Simulation summary

[LDA] Ga2MgPtSr in Imm2 (remark: doubtful: it includes the strain energy of another functional's geometry): enthalpy of formation = -0.63 eV per atom
[r2SCAN] hexagonal diamond Si, (10-11) face, 7.3-Å-thick slab passivated with hydrogen: calculated band gap Eg = 1.29 eV; vs expt.: bulk Si (4H, P63/mmc): optical gap = 1.2 eV (single crystal)
[HSE06] CsNaZnS2 in C2/c, (001) surface, 8.2 Å film: ionization potential = 4.89 eV
[PBEsol] IrLaZn, (11-20)-cut slab, roughly 11 Å in thickness, outermost Ir sites occupied by Pt: electronic density of states near the Fermi level (within about 0.2 eV) = 0.687 states/eV per atom
[r2SCAN] Al4Ir2NiPt in P4mm, neutral vacancy on the aluminum sublattice (next to 6 Al, 4 Ir and 4 Pt), simulation box of 32 atoms: electronic density of states near the Fermi level (within about 0.4 eV) = 0.318 states/eV per atom
[r2SCAN] rhombohedral BaBiO3, phosphorus substitutional on oxygen, 1 out of 18: energy of substitution = 5.05 eV
[HISS] Sb4Te3 in R-3m, selenium substitutional on tellurium (3-fold site), 1 out of 12: calculated gap between the highest occupied and lowest unoccupied levels = 0.023 eV
[HSE06] BeS3Se3Zn5 in Cm: lattice parameter along the a axis = 16.86 Å, cell length b = 3.864 Å, c = 7.741 Å
[PBEsol] CsNaSb in I4/mmm: electronic density of states near the Fermi level (within about 0.2 eV) = 0.151 states/eV per atom, Voigt–Reuss–Hill shear modulus = 6.95 GPa, Hill-averaged Young's modulus = 17.96 GPa, elastic stiffness c11 = 34.57 GPa, elastic stiffness c12 = 1.07 GPa, elastic stiffness c13 = 6.14 GPa
[HSE06] BCo in I41/amd, (110) face, slab thickness = 5.2 Å: electronic density of states near the Fermi level (within about 0.2 eV) = 0.322 states/eV per atom
[HSE06] Sr2CoOsO6 in I4/m, (100) surface, 5.5 Å film (remark: doubtful: the cells may be in different spin or electronic states, so their differences needn't come from the stated change): calculated band gap Eg = 1.52 eV
[r2SCAN] B4CrW3 in Imm2, (100) face, slab thickness = 7.7 Å: average nearest-neighbour interatomic distance = 2.024 Å, film thickness measured between the outermost atomic centers = 6.138 Å, min. internuclear distance = 1.769 Å